At the r2SCAN+rVV10 level, tetragonal TaCl4F (space group I-4, no. 82) shows a nearest neighbours (Ta–F) of 2.07 Å and a nearest neighbours (Ta–Cl) of 2.25 Å. At the r2SCAN+rVV10 level, Cs2LiAuCl6 (space group I4/mmm) shows a calculated least direct gap of 1.64 eV and a calculated band gap with spin-orbit coupling of 1.43 eV. According to DFT-r2SCAN, triclinic AuRu(SO4)2 (space group P-1, no. 2) has a mean field temperature of 80 K, a Curie Weiss temperature of -84 K, a magnon bandwidth of 42 meV and a fastest magnon speed of 33 km/s. According to r2SCAN+rVV10, Tl2PaNp2Se6 (space group C2/m) has a sizes of spin moments (with spin-orbit coupling, Pa) of 0.93 μB and a sizes of spin moments (with spin-orbit coupling, Np) of 3.55 μB.